{"compound": "SmSI(0001) on top of RuP2(010)", "method": "r²SCAN+rVV10", "work of separation (WoS) [J m-2]": 0.23, "shortest nearest-neighbor distance across the interface [Å]": 3.50, "interface dipole Δ [eV]": -0.23}
{"compound": "t-ZrO2(001) on top of AlAs(100)", "method": "r²SCAN+rVV10", "work of separation (WoS) [J m-2]": 1.48, "shortest nearest-neighbor distance across the interface [Å]": 1.78, "interface dipole Δ [eV]": -1.59}
{"compound": "P42/mnm MgF2(100) on P63/mmc MoTe2(0001)", "method": "r²SCAN+rVV10", "work of separation (WoS) [J m-2]": 0.24, "shortest nearest-neighbor distance across the interface [Å]": 3.30, "interface dipole Δ [eV]": 0.32}
{"compound": "Nb4AlC3(0001) on top of IrP3(110)", "method": "r²SCAN+rVV10", "remark": "this method failed a lab check: work of separation", "work of separation (WoS) [J m-2]": 3.74}
{"compound": "interface between Ir(111) and ThO2(110) (fluorite structure)", "method": "r²SCAN+rVV10", "remark": "this method failed a lab check: a work of adhesion's change between two substrates", "interfacial cleavage energy [J m-2]": 1.18, "Wad (capped at 2γ_metal) [J m-2]": 1.18, "contact angle θ [°]": 127}
{"compound": "Ta2O5(100) on top of BaZnF4(110)", "method": "r²SCAN+rVV10", "work of separation (WoS) [J m-2]": 1.27, "shortest nearest-neighbor distance across the interface [Å]": 1.97, "interface dipole Δ [eV]": 0.50}
{"compound": "TaN(11-20) (P-6m2) on top of tetragonal MoO2(101)", "method": "r²SCAN+rVV10", "work of separation (WoS) [J m-2]": 4.17, "shortest nearest-neighbor distance across the interface [Å]": 2.09}
{"compound": "LuVO4(100) on top of RbDyO2(0001)", "method": "r²SCAN+rVV10", "work of separation (WoS) [J m-2]": 0.48, "shortest nearest-neighbor distance across the interface [Å]": 2.99, "interface dipole Δ [eV]": 3.16}
{"compound": "F-43m BeS(110) on R-3c Al2O3(01-12)", "method": "r²SCAN+rVV10", "work of separation (WoS) [J m-2]": 1.32, "shortest nearest-neighbor distance across the interface [Å]": 1.64, "interface dipole Δ [eV]": 1.86}
{"compound": "ScAlN2(110) [wurtzite (10-10)] on top of SrTiO3(110)", "method": "r²SCAN+rVV10", "work of separation (WoS) [J m-2]": 1.46, "shortest nearest-neighbor distance across the interface [Å]": 1.78, "interface dipole Δ [eV]": -0.26}
{"compound": "Mo2N(101) on top of trigonal La2O3(0001)", "method": "r²SCAN+rVV10", "remark": "this method failed a lab check: work of separation", "work of separation (WoS) [J m-2]": 1.75}
{"compound": "BaH2(001) on top of trigonal La2O3(0001)", "method": "r²SCAN+rVV10", "work of separation (WoS) [J m-2]": 0.94, "shortest nearest-neighbor distance across the interface [Å]": 2.56, "interface dipole Δ [eV]": -1.09}
{"compound": "YNiSb(110) on top of NdScO3(100)", "method": "r²SCAN+rVV10", "work of separation (WoS) [J m-2]": 1.20, "shortest nearest-neighbor distance across the interface [Å]": 2.05, "interface dipole Δ [eV]": 0.46}
{"compound": "I41/amd ScVO4(110) on Pnma LaInO3(110)", "method": "r²SCAN+rVV10", "work of separation (WoS) [J m-2]": 1.56, "shortest nearest-neighbor distance across the interface [Å]": 1.95, "interface dipole Δ [eV]": 1.98}
{"compound": "VNi3(001) on top of PbClF(001)", "method": "r²SCAN+rVV10", "remark": "this method failed a lab check: work of separation", "work of separation (WoS) [J m-2]": 1.04}
{"compound": "Nb21S8(110) on top of V2B3(111)", "method": "r²SCAN+rVV10", "work of separation (WoS) [J m-2]": 4.30, "shortest nearest-neighbor distance across the interface [Å]": 2.18, "contact potential Vc [eV]": -1.27}
{"compound": "WC(10-11) on top of Sb(0001)", "method": "r²SCAN+rVV10", "work of separation (WoS) [J m-2]": 1.90, "shortest nearest-neighbor distance across the interface [Å]": 2.67, "contact potential Vc [eV]": -0.03}
{"compound": "Cmcm BaPd(010) on P42/nmc ZrO2(001)", "method": "r²SCAN+rVV10", "remark": "this method failed a lab check: work of separation", "work of separation (WoS) [J m-2]": 0.73}
{"compound": "interface between Ca(001) and W-terminated WC(0001) (tungsten carbide structure)", "method": "r²SCAN+rVV10", "interfacial cleavage energy [J m-2]": 1.96, "Wad (capped at 2γ_metal) [J m-2]": 1.10, "contact angle θ [°]": 0, "metal–substrate distance [Å]": 2.80}
{"compound": "MgAg(100) on top of A15 W(100)", "method": "r²SCAN+rVV10", "work of separation (WoS) [J m-2]": 3.20, "shortest nearest-neighbor distance across the interface [Å]": 2.74, "contact potential Vc [eV]": -0.97}
{"compound": "PdCu3(111) on top of Cu2HgSiTe4(001)", "method": "r²SCAN+rVV10", "remark": "this method failed a lab check: work of separation", "work of separation (WoS) [J m-2]": 1.24}
{"compound": "Pa-3 PdAs2(111) on P63/mmc WSe2(0001)", "method": "r²SCAN+rVV10", "remark": "this method failed a lab check: work of separation", "work of separation (WoS) [J m-2]": 0.60}
{"compound": "TaTe4(100) on top of AlAs(110)", "method": "r²SCAN+rVV10", "remark": "this method failed a lab check: work of separation", "work of separation (WoS) [J m-2]": 0.44}
{"compound": "NiSi2(111) on top of BaO2(001)", "method": "r²SCAN+rVV10", "remark": "this method failed a lab check: work of separation", "work of separation (WoS) [J m-2]": 2.70}
{"compound": "YGa2(10-11) on top of Ta3S2(010)", "method": "r²SCAN+rVV10", "work of separation (WoS) [J m-2]": 0.85, "shortest nearest-neighbor distance across the interface [Å]": 2.39, "contact potential Vc [eV]": -0.78}
{"compound": "NbIr(110) on top of GaSb(100)", "method": "r²SCAN+rVV10", "remark": "this method failed a lab check: work of separation", "work of separation (WoS) [J m-2]": 3.02}
{"compound": "SiS2(010) on top of InGaAs2(112) [zincblende (110)]", "method": "r²SCAN+rVV10", "work of separation (WoS) [J m-2]": 0.18, "shortest nearest-neighbor distance across the interface [Å]": 3.40, "interface dipole Δ [eV]": -0.17}
{"compound": "LuMg(110) on top of PdSb2(110)", "method": "r²SCAN+rVV10", "work of separation (WoS) [J m-2]": 2.82, "shortest nearest-neighbor distance across the interface [Å]": 2.73, "contact potential Vc [eV]": -0.67}
{"compound": "Sn(100) on top of Ag2SO4(011)", "method": "r²SCAN+rVV10", "remark": "this method failed a lab check: work of separation", "work of separation (WoS) [J m-2]": 0.91}
{"compound": "orthorhombic perovskite BaTiO3(010) on top of KTbS2(10-14)", "method": "r²SCAN+rVV10", "work of separation (WoS) [J m-2]": 0.80, "shortest nearest-neighbor distance across the interface [Å]": 2.24, "interface dipole Δ [eV]": -0.56}
{"compound": "interface between Ta(110) and Ti-terminated Ti2AlN(0001) (211 MAX structure)", "method": "r²SCAN+rVV10", "interfacial cleavage energy [J m-2]": 5.11, "Wad (capped at 2γ_metal) [J m-2]": 5.11, "contact angle θ [°]": 38, "metal–substrate distance [Å]": 2.44}
{"compound": "ZrTe(10-11) on top of cubic CdSe(110)", "method": "r²SCAN+rVV10", "remark": "this method failed a lab check: work of separation", "work of separation (WoS) [J m-2]": 1.48}